Computed values

BaSnGe2 in Cmcm, (001) surface, 7.8 Å film; r2SCAN meta-GGA; surface formation energy: 0.50 J/m²
Ta$_{4}$Zn$_{5}$ in No. 139, silver dopant on a zinc site (12-fold site), 10% Ag substitution; DFT (PBE); D(E) averaged from about 0.4 eV below to about 0.4 eV above E$_{F}$: 0.507 states/eV per atom
TiMo$_{3}$Te$_{8}$ in No. 6, bismuth dopant on a tellurium site (site 3 of 8), 6.25% Bi substitution; r2SCAN+D3(BJ); cell length a: 6.454 Å; b-axis lattice constant: 3.473 Å; cell parameter along the c axis: 13.59 Å; ⟨d⟩ from the doped site to its 3 NNs: 2.904 Å; atomic volume change ΔΩ/Ω$_{0}$: 0.314 %
(1 1 0) cubic AlSb surface, d$_{slab}$ = 13.1 Å; HSE06@PBE; calculated minimum direct band gap: 1.771 eV; vs experimental value: bulk AlSb (F-43m): smallest direct gap 2.22 eV (300 K)
In$_{3}$GaSe$_{3}$S, two-dimensional crystal; DFT (PBEsol) (remark: doubtful); conduction band minimum below the vacuum level: 4.38 eV
InGa$_{3}$Se$_{3}$S in No. 156; r2SCAN0; calculated largest gap near E$_{F}$: 2.595 eV; calculated HOMO-LUMO gap: 2.595 eV
(11$\bar{2}$0) ZrNbC$_{2}$ surface in No. 166, d$_{slab}$ = 6.4 Å; DFT (PBE) (remark: doubtful: it includes the strain energy of another functional's geometry); surface formation energy: 3.10 J/m²
(1 1 0) NiCu$_{5}$ surface in No. 123, d$_{slab}$ = 5.3 Å; DFT (PBE); vacuum work function: 4.75 eV
CrI$_{3}$, two-dimensional crystal; WC; maximum local spin moment: 2.994 μB
(0 1 0) Ta$_{2}$VC$_{3}$ surface in No. 71, d$_{slab}$ = 10.9 Å; DFT (PBE); D(E) averaged from about 0.2 eV below to about 0.2 eV above E$_{F}$: 0.441 states/eV per atom
Ag2NiSn in P4/nmm, (100) surface, 8.4 Å film; DFT (PBE); vacuum work function: 4.43 eV
Ge$_{2}$SbGaTe$_{5}$ in No. 156, neutral antisite tellurium on the gallium sublattice, 36-atom host supercell; rev-vdW-DF2; avg. 1NN radial relaxation around the defect (+ outward, − inward): 0.132 Å; largest displacement magnitude among host-lattice atoms: 0.187 Å